We ran RPBE//rev-vdW-DF2 on SiH$_3$ on the Si-terminated (112) surface of tetragonal WSi$_2$ bearing 4.0 N(CH$_3$)$_2$ species per nm² (surface cell area 1.24 nm²) (remark: the same calculation in rev-vdW-DF2 missed its lab check on clean surfaces; an adsorbed state may be short-lived) and found that its adsorption energy relative to that on the clean surface (positive = destabilized) is 0.93 eV. We ran PBEsol on HSE06 geometries on the Be$_{\mathrm{Si}}$–Mg$_{\mathrm{Si}}$ complex in 4H-silicon carbide (P6$_3$mc) (4H polytype, q = -1, S = 1/2, Si(h)–Si(h) sites, near-C1 symmetry) (remark: may be spin-contaminated) and found that its total beryllium spin population is 0.00 electrons, its total carbon spin population is 0.89 electrons, its total magnesium spin population is 0.04 electrons and its total silicon spin population is 0.06 electrons. We ran r²SCAN+rVV10 on the etch step *NH2 + *NH → *N + NH3(g) (NH3 forming from NH2 and a neighbouring NH; once the site has reacted with 3 HBr) on adsorbate-free GaN(10$\bar{1}$0) (0.99 nm² surface cell) and found that its N-H distance at the transition state (a bond that the reaction forms) is 1.32 Å, its nitrogen–hydrogen separation in the transition state for the bond that breaks is 1.43 angstrom, its N···Ga distance in the TS, shorter of the two bonds that break is 2.00 angstrom, its transition-state N-Ga bond length, longer of the two bonds broken is 2.74 angstrom and its lower limit of the transition-state imaginary vibrational frequency is 1569 cm-1. When Ni on Ga's site in zinc-blende GaAs (F-43m) (in its lowest form at each charge) is calculated with r2SCAN, the relaxation volume for q = -2, E$_F$ at the VBM is -5.6 Å^3, the charge-state -2 relaxation volume, Fermi level pinned to the conduction band edge is -41.1 Å^3, the biaxial strain coefficient of the formation energy ((001) plane, tensile strain positive) in charge state -2, Fermi energy at the valence-band maximum is 29 meV/%, the strain sensitivity of the defect formation energy under [110] uniaxial tensile stress, signed minimum over orientations (q = -2, Fermi level at VBM) is 0 meV/% and the maximum strain derivative of the defect formation energy over orientations, uniaxial tension along [110], charge state -2, Fermi level at the VBM is 29 meV/%. When the point defect Mn$_{\mathrm{i}}$ in sphalerite zinc telluride (each chemical potential set to the energy per atom of the pure element) is calculated with HSE06 (remark: a lower state may be missing; the guest may have taken a host atom's site; a hybrid suits this metal reservoir poorly; not checked against measurements), the formation energy with the Fermi level at midgap is 1.25 eV, the favoured charge state with the Fermi energy at the middle of the band gap is 1 e, the defect formation energy at the valence band maximum (q = +1) is 0.09 eV and the defect formation energy at the valence band maximum (q = 0) is 1.53 eV. We ran PBEsol ΔSCF on r²SCAN+rVV10 geometries on a Cl atom (bonded to Si; one of 3 alike) of intact adsorbed Si2Cl6 on HfO$_2$ (amorphous, 6.7 surface OH per nm²) (coverage 0.84 × 10¹⁴ cm⁻²) (remark: not checked against measurements; one small patch, and a learned potential made the glass; at best metastable, as a reacted form is lower) and found that its Cl 2p3/2 binding energy shift relative to Cl bonded to Si in gas-phase Si$_2$Cl$_6$ is -2.59 eV. When Hf on In's site next to N on O's site in bixbyite In2O3 (Ia-3) (charge 0, on the In site with 6 O at 2.13 to 2.23 Å) is calculated with r2SCAN, the O Bader charge (mean of 2 atoms, 2.3 Å from defect centre) is -1.32 e, the Bader charge of one O atom 2.5 Å from the defect center is -1.32 e, the In Bader charge (mean of 2 atoms, 2.6 Å from defect centre) is 1.88 e, the Bader charge of one O atom 2.6 Å from the defect center is -1.32 e, the Bader charge of one In atom 2.9 Å from the defect center is 1.87 e and the Bader charge of one O atom 3.0 Å from the defect center is -1.32 e. We ran DD-PBE0 on HSE06 geometries on the Be$_{\mathrm{Ga}}$–H$_{\mathrm{i}}$ complex in monoclinic gallium oxide (charge +1, spin 1/2, on the Ga site with 4 O at a mean 1.84 Å, about C1 symmetry, nucleus: Ga with 4 O at 1.81 to 1.93 Å, 1.93 Å from the atom with the most spin) (remark: the isotropic part lacks core polarization) and found that its isotropic hf interaction constant a of ⁶⁹Ga is -66.3 MHz and its ⁶⁹Ga anisotropic hyperfine parameter b (A∥ = a + 2b) is -1.20 MHz. When dissolved Sb in TiN (Fm-3m) (rich limits set by the pure elements or spontaneous vacancies, ignoring other compounds) is calculated with optB86b-vdW on r²SCAN geometries (remark: not checked against measurements), the Q$_{int}$ (equilibrium, Ti-rich, from the most stable site) is 9.56 eV and the Q$_{int}$ (equilibrium, N-rich, from the most stable site) is 12.07 eV. We ran HSE06//r²SCAN+rVV10 on the reaction HF(g) → HF(surface, split or whole) on rearranged, otherwise clean β-Si$_3$N$_4$(0001) slab with HF adsorbed at an areal density of 6.0 nm⁻² (1.50 nm² surface cell) (remark: not checked against measurements; a rebuilt layer, which a real surface needn't reach; its edge-sharing tetrahedra may be unusually reactive) and found that its cumulative average reaction energy up to this coverage, starting from zero is -3.94 eV and its average reaction energy from 4.7 per nm² to this coverage is -4.20 eV. We ran LAK on r²SCAN geometries on an O atom (bonded to 2 In and 2 Zn; 2.60 Å from the defect) at an O vacancy (charge +2; the missing O was bonded to 3 In and 1 Zn; nearest metals Zn at 1.8 Å, In at 2.5 Å, In at 2.7 Å, In at 2.7 Å and Zn at 3.0 Å) in amorphous In-Zn oxide (In:Zn = 1:1) (remark: such values missed their lab check; a learned potential made the glass; includes a lasting rearrangement of the glass) and found that its nuclear quadrupole coupling constant C_Q of ¹⁷O is -1.64 MHz. When a C atom (in C2H9N2Si; bonded to 3 H and N; one of 2 alike) of the adsorbed product of the step O-SiH(NMe2)2* + NH3 → O-SiH(NH2)(NMe2)* + HNMe2 (earlier: SiH(NMe2)3 binds at O-H and loses NMe2 as HNMe2) on α-cristobalite SiO2(101) with 4.9 single silanols per nm² (coverage 0.61 per nm²) is calculated with r²SCAN ΔSCF on r²SCAN+rVV10 geometries (remark: not checked against measurements; the product may have lower forms), the ΔE$_B$(C 1s) relative to gas-phase 3DMAS (C bound to 3 H and N) is 0.00 eV, the initial-state contribution to the C 1s core-level shift relative to C bonded to 3 H and N in gas-phase SiH(NMe2)3 is 0.60 eV and the relaxation contribution to the C 1s BE shift relative to C bonded to 3 H and N in the free SiH(NMe2)3 molecule is -0.60 eV. We ran G0W0@ωB97X-D3(BJ)//ωB97X-D3(BJ) on gaseous Co(CO)2(NO)(SMe2) (name: dicarbonyl(dimethyl sulfide)(nitrosyl)cobalt) (remark: not checked against measurements; spin-contaminated) and found that its E$_B$ of occupied level 31 (numbered from the HOMO, degenerate levels grouped) is 19.0 eV, its E$_B$ of occupied level 32 (numbered from the HOMO, degenerate levels grouped) is 20.2 eV, its E$_B$ of occupied level 33 (numbered from the HOMO, degenerate levels grouped) is 20.3 eV, its E$_B$ of occupied level 34 (numbered from the HOMO, degenerate levels grouped) is 20.4 eV, its E$_B$ of occupied level 35 (numbered from the HOMO, degenerate levels grouped) is 21.8 eV and its E$_B$ of occupied level 36 (numbered from the HOMO, degenerate levels grouped) is 23.5 eV. When interstitial Ge in amorphous BN with sp²-hybridized bonding (q = 0 e, averaged over the simulation cells) is calculated with r²SCAN+rVV10 on r²SCAN geometries (remark: not checked against measurements; the glass is a bond-switching model; the guest binds to a flaw of the glass in some cells; a lower path may be missing; the glass settles at the lowest site, which raises the barrier; may be too low, as a lower state was found), the ΔE‡ for 10 Å migration from the lowest-energy site is 3.80 eV. When densified a-SiO$_2$ with one extra Rh atom (q = +1 e, averaged over the simulation cells) is calculated with r²SCAN+rVV10 on r²SCAN geometries (remark: not checked against measurements; the glass is a bond-switching model), the ΔE‡ for 10 Å migration from the lowest-energy site is 1.05 eV. We ran RPBE//r²SCAN+rVV10 on the removal of one surface atom as W(g) on clean W(110) surface after uptake of 3.5 I atoms/nm² (0.85 nm² surface cell) (remark: not checked against measurements; an upper bound) and found that its E$_{removal}$ (easiest site found, any ligands from the surface) is 8.91 eV. We ran DD-PBE0 on HSE06 geometries on Al on Si's site next to a vacancy of O in HfSiO4 (I41/amd) (charge 0, spin 1/2, about Cs symmetry, nucleus: O with 1 Si at 1.65 Å and 2 Hf at 2.15 to 2.24 Å, 3.85 Å from the atom with the most spin) and found that its Fermi contact hyperfine coupling a$_{iso}$ of ¹⁷O is -13.8 MHz, its axial component of the ¹⁷O hyperfine tensor, (A∥ − A$_{iso}$)/2 is -2.19 MHz and its Voronoi spin population of the atom is 0.053 electrons. We ran harmonic transition-state theory on rev-vdW-DF2 on the acac-release step BHOC(CH$_3$)(CHC(CH$_3$)(O))* ⟶ acac* + BH* at the Rh(100) surface (acac: acetylacetonate) (remark: this method missed its lab check on barriers; a lower path, on which other bonds change too, may exist; the barrier may be far too high, as the path may not begin at the reactant's lowest pose; further bonds break past the saddle) and found that its log10 of the site-normalized backward rate constant in s⁻¹ at unit coverages, 300 °C is 2.8. We ran ωB97M-V/SMD//B3LYP-D4 on TS3 for Si–O bond cleavage in Si(OH)$_2$F-OSiH$_3$ (SiO$_2$ cluster model) by aqueous OH⁻ (6 further explicit waters, etchant at 1 mol/L, associative path; at this point: 2 H transfers) and found that its WBI(Si–O_leaving) is 0.67, its IAO net charge q(Si) of the central atom is 1.90 e and its IAO charge q(O) of the leaving atom is -1.02 e. We ran r²SCAN ΔSCF on HSE06 geometries on a Zr atom (bonded to 7 O at 2.03 to 2.60 Å; 2.4 Å from the defect's centre; 3.9 Å into the amorphous ZrO2 from the interface) at an O vacancy (charge 0; 4.1 Å into the amorphous ZrO2 from the interface) in a stack of amorphous ZrO2 on amorphous Al2O3 (remark: atoms' shifts narrowly missed their lab check; one small model of the interface; includes a wider rearrangement of the stack) and found that its ΔE$_B$(Zr 3d) referenced to the average line position inside the a-ZrO$_2$ layer without the defect is -1.41 eV. We ran HSE06 on r²SCAN geometries on a Zn atom (bonded to 5 O; 3.94 Å from the defect) at an O vacancy holding one H (charge +1; as H on metal; the missing O was bonded to 1 In, 2 Ga and 1 Zn; nearest metals Ga at 2.0 Å, Zn at 2.1 Å, In at 2.3 Å, Ga at 2.4 Å and Ga at 3.4 Å) in amorphous 2:3:1 indium-gallium-zinc oxide (remark: such values missed their lab check; a learned potential made the glass; includes a lasting rearrangement of the glass) and found that its C_Q (e²qQ/h) of ⁶⁷Zn is 20.2 MHz. We ran r²SCAN with half a core hole on an O atom (neighbours Ga at 1.86 Å (which has 4 O), Ga at 1.87 Å (4 O), In at 2.17 Å (5 O); 2.55 Å from the defect) at an O vacancy (charge +2; the missing O was bonded to 3 In and 1 Ga; nearest metals In at 2.0 Å, In at 2.2 Å, Ga at 2.4 Å, In at 2.8 Å and Zn at 3.6 Å) in amorphous InGaZnO4 of low density (4.75 g/cm³) (1 eV broadening, energy scale calibrated to ZnO's measured peak) (remark: not checked against measurements; a learned potential made the glass; includes a lasting rearrangement of the glass) and found that its O K-edge absorption intensity at the top of peak 1 of 3 (as a cross section) is 1.20 Mb, its O K-edge absorption cross section at the 2nd of 3 peaks is 1.07 Mb and its O K-edge XAS peak height (absolute cross section, 3rd of 3 peaks) is 0.54 Mb. When a surface Co atom (bonded to 9 Co, and to Cl of the adsorbate; 0.1 Å above the adsorbate-free surface's top heavy atom; one of 4 alike) beside intact adsorbed WCl5 on bare Co(0001) (coverage 1.19 per nm²) is calculated with r²SCAN+rVV10, the smallest bond length d(Co–Co) is 2.43 angstrom, the longest Co–Co bond is 2.52 angstrom and the r(Co_surf–Cl_ads) is 2.43 angstrom. We ran HSE06 on the N$_{\mathrm{O}}$–Zn$_{\mathrm{Al}}$ complex in α-alumina (charge 0, spin 1, about C1 symmetry, nucleus: O with 4 Al at 1.85 to 2.03 Å, 2.7 Å from the atom with the most spin) and found that its spin-up minus spin-down p occupation in the atom's PAW sphere is 0.034 electrons. When the reaction of aqueous [HfCl$_3$(H$_2$O)$_4$]⁺ with Cl⁻ yielding dissolved [HfCl$_4$(H$_2$O)$_2$] plus 2 H$_2$O is calculated with r²SCAN-D4/SMD//B3LYP-D4 with 12 explicit outer waters (remark: the same calculation in ωB97M-V/SMD missed its lab check; the method's mean absolute error on like measurements is 2.9 log units), the binding constant expressed as log10 K at 25 °C is -2.0. We ran r²SCAN on HSE06 geometries on the Au$_{\mathrm{Si}}$–Li$_{\mathrm{i}}$ complex in diamond cubic silicon (Fd$\bar{3}$m) (charge 0, spin 1, about C3v symmetry, nucleus: Si with 3 Si at 2.35 to 2.36 Å, 1 Au at 2.45 Å and 1 Li at 2.70 Å, 2.45 Å from the atom with the most spin, mean of 3 alike) (remark: the ground state is unsure) and found that its Voronoi spin population of the atom is 0.233 electrons. We ran HSE06 on r²SCAN geometries on a Ga atom (with a share of the trapped electrons; neighbours O at 1.85, 1.90 and 1.94 Å; nearest metal In at 2.61 Å; 1.68 Å from the defect) at an O vacancy (charge 0; the missing O was bonded to 1 In and 2 Ga; nearest metals In at 1.6 Å, Ga at 1.7 Å, Ga at 2.2 Å, Zn at 3.4 Å and Zn at 3.5 Å) in amorphous 2:1:1 indium-gallium-zinc oxide (remark: such values missed their lab check; a learned potential made the glass) and found that its ⁷¹Ga quadrupole coupling constant (C_Q) is -21.6 MHz and its EFG tensor asymmetry is 0.61. When the reaction Cu(hfac)(cod)* → Cu(CF3C(O)CC(CF3)O)(cod)* + H* on Al/Cu-terminated θ-CuAl2(101) (cod: 1,5-cyclooctadiene, hfac: hexafluoroacetylacetonate) is calculated with rev-vdW-DF2 (remark: this method puts whole depositions too far uphill), the surface reaction energy ΔE, each adsorbate in its own cell is 0.75 eV. When a Ga atom (bonded to 5 O; 3.71 Å from the defect) at an O vacancy holding one H (charge +1; as H on metal; the missing O was bonded to 1 In and 2 Ga; nearest metals Ga at 1.7 Å, In at 2.0 Å, Ga at 2.6 Å, Ga at 3.3 Å and In at 3.4 Å) in amorphous oxide of In and Ga in the atomic ratio 1:2 is calculated with r2SCAN (remark: such values missed their lab check; a learned potential made the glass), the ⁷¹Ga quadrupole coupling constant (C_Q) is 11.7 MHz and the EFG tensor asymmetry is 0.33. When the band of the Mo-O stretch of O bonded to Mo and Zr (the lower in wavenumber of 2 such; one mode per cell) at the reacting site after the step MoO2Cl2 → MoO2Cl* + Cl* on clean ($\bar{1}$11) surface of ZrO$_2$ in the monoclinic phase (cell area 1.3 nm²) is calculated with r²SCAN+rVV10 (remark: such values missed their lab check in r2SCAN+rVV10; the product may have lower forms), the ν̃_harm is 845 cm-1. We ran ωB97M-V/SMD//B3LYP-D4 on the first activated complex formed as H$_3$PO$_4$ splits the scandium–oxygen bond of ScCl$_2$(H$_2$O)-OSc(OH)$_2$(H$_2$O) (a cluster mimicking Sc$_2$O$_3$) in aqueous solution (3 further explicit waters, etchant at 1 mol/L, a path on which the metal first binds the new group; at this point: Sc-O forms) and found that its WBI(Sc–O_leaving) is 0.57, its IAO net charge q(Sc) of the central atom is 1.23 e, its IAO charge q(O) of the leaving atom is -0.81 e and its WBI(Sc–O, forming) is 0.07. When the aqueous cleavage of the Si-O bond of SiF3-OSi(NH2)3 (a cluster model of silicon oxynitride) by H3PO4 (3 further explicit waters, etchant at 1 mol/L, associative path) is calculated with ωB97M-V/SMD//B3LYP-D4 (remark: this method missed its lab check), the Gibbs free energy of the fourth transition state (H transfer) relative to the separated reactants at 25 °C is -10.4 kJ mol⁻¹, the G(INT4, adduct) − G(separated reactants) at 25 °C is -16.0 kJ mol⁻¹, the free energy of TS5 (Si-O bond breaking) at 25 °C with respect to the separated reactants is -9.2 kJ mol⁻¹ and the product-complex free energy at 25 °C, referenced to the free reactants is -22.7 kJ mol⁻¹.